First-principles data

crystal & space group & case & theory & γ$_{surf}$ [J/m2] \\
\hline
chalcopyrite cadmium germanium phosphide & I$\bar{4}$2d, tetragonal & (110) slab & r2SCAN+rVV10 & 0.85 \\